| compound | system | functional | remark | mean F-Hf ICOHP for added fluorine bonded to 2 Hf [eV] | mean F-Hf bond order (ICOBI) for added F bonded to 2 Hf |
|---|---|---|---|---|---|
| surface of amorphous HfO2, initially clean, with HF adsorbed at an areal density of 2.5 nm⁻² | 1.20 nm² slab cell | r²SCAN+rVV10 | a rebuilt layer, which a real surface needn't reach; from a provisional projection; one patch of a glass that a learned potential made | -3.97 | 0.41 |